Ge4RuP4 in P1, #1 by r2SCAN => reciprocal of the direction-averaged inverse hole effective mass 1.070 m₀